DFT results

Fe₂CoPd in P4/mmm; EAM (force field); GH 38.38 GPa; E_VRH 106.4 GPa; C11 223.8 GPa; C12 127.2 GPa; C13 158.8 GPa; C33 152.0 GPa
Ge₂SnTiO₆ in R3m; MACE-MPA-0 (machine-learned potential); GH 23.28 GPa; E_VRH 63.88 GPa; C11 172.2 GPa; C12 100.9 GPa; C13 38.80 GPa; C33 101.4 GPa